orthorhombic Hf6CuAg5 [Cmm2, No. 35] by r²SCAN+rVV10+SOC (remark: doubtful: it includes the strain energy of another functional's geometry) => excess enthalpy over a mechanical mixture of P4/nmm HfCu and P4/nmm HfAg 13.29 meV/atom